According to PBEsol, CuS3SeTeY3 (P-6) has a ΔH_f of -1.19 eV/atom. At the r2SCAN level, PtP2 (C2/c) shows a ΔH_f of -0.68 eV/atom. According to MACE-MPA-0 (machine-learned potential), AlCoMo (P31m) has a ΔH_f of -0.03 eV/atom. According to SevenNet-l3i5 (machine-learned potential), La6ZnSnC2 (P4/mmm) has a ΔH_f of -0.35 eV/atom. At the revPBE level, AlCu2InO4 (P-3m1) shows a ΔH_f of -1.35 eV/atom. At the MACE-MPA-0 (machine-learned potential) level, ReS2Se2Sn (P3m1) (remark: doubtful: it includes the strain energy of another functional's geometry) shows a ΔH_f of -0.06 eV/atom. According to PET-OMat-S (machine-learned potential), Ag2MnSn (Fm-3m) has a ΔH_f of 0.15 eV/atom. At the PW91 level, LaO8Si2Ta (I-4m2) (remark: doubtful: it includes the strain energy of another functional's geometry) shows a ΔH_f of -2.83 eV/atom. At the r2SCAN level, CoFePt2 (P4/mmm) (remark: not the ground state; doubtful: it includes the strain energy of another functional's geometry) shows a ΔH_f of -0.20 eV/atom. At the revPBE level, MoSe5V (I4mm) (remark: doubtful: it includes the strain energy of another functional's geometry) shows a ΔH_f of -0.03 eV/atom. According to PBE, B2 FeCo (Pm-3m) (remark: doubtful: it includes the strain energy of another functional's geometry) has a ΔH_f of -0.05 eV/atom. At the PBE+D3(BJ) level, CdMgO4Sn2 (Pm) shows a ΔH_f of -1.50 eV/atom. At the PBE level, Ti2GaB (P63/mmc) shows a ΔH_f of -0.43 eV/atom. At the LDA level, Li2NbO6V (R-3) shows a ΔH_f of -2.75 eV/atom. At the revPBE level, Ag3Pt (Cmmm) shows a ΔH_f of 0.01 eV/atom. At the PET-MAD-S 1.6 (machine-learned potential) level, SiC (Imm2) shows a ΔH_f of 0.39 eV/atom. Measurements on SiC (cubic, beta, F-43m) find a formation enthalpy of -0.338 eV/atom (298.15 K). According to PBEsol, CuIn (P3m1) has a ΔH_f of 0.22 eV/atom. At the PBE+D3(BJ) level, S2W (P6_3/mmc) shows a ΔH_f of -0.95 eV/atom. As measured, it has a formation enthalpy of -62 kcal/mol (298 K). According to PBE, SnTa3 (Pm-3n) has a ΔH_f of 0.01 eV/atom. According to WC, SrBiO3 (P21/c) (remark: doubtful: it includes the strain energy of another functional's geometry) has a ΔH_f of -1.90 eV/atom. According to revPBE+D3(BJ), Cd2F6Sr (P-3m1) has a ΔH_f of -2.71 eV/atom. According to PBE, beta-N4Sn3 (P6_3/m) (remark: doubtful: it includes the strain energy of another functional's geometry) has a ΔH_f of 0.34 eV/atom. According to PBEsol, AgCo (P3m1) has a ΔH_f of 0.26 eV/atom. At the r2SCAN level, HfSnO4 (R-3m) (remark: doubtful: it includes the strain energy of another functional's geometry) shows a ΔH_f of -2.75 eV/atom. According to revPBE, AgCa2Co (P4/mmm) has a ΔH_f of 0.12 eV/atom. At the PET-OMat-S (machine-learned potential) level, CaPb2Si2Zr (Imm2) shows a ΔH_f of -0.05 eV/atom. At the PBE+rVV10L level, Ge5Si (P-62m) (remark: doubtful: it includes the strain energy of another functional's geometry) shows a ΔH_f of 0.02 eV/atom. According to PET-OMat-S (machine-learned potential), InGaAl2Sb4 (P1) (P1 order with 54% unlike pairs) has a ΔH_f of -0.12 eV/atom. At the PBEsol level, AlGa3N6Sc2 (Pm) shows a ΔH_f of -0.95 eV/atom. At the PBE level, Li2NbBiO6 (R3) shows a ΔH_f of -1.79 eV/atom. At the PBEsol level, GeO2 (C2/c) shows a ΔH_f of -1.59 eV/atom. Experimentally, GeO2 (phase not stated) has a formation enthalpy of -131.7 kcal/mol, or -1.904 eV/atom (298 K). According to PBE+U, BaCr3O7 (Pmmn) has a ΔH_f of -2.16 eV/atom.